- tetragonal CaTiO3 (I4/mcm), -2.25% uniaxial strain along [001]: DFT-HSE06 (remark: doubtful) conduction-band effective mass 0.74 m₀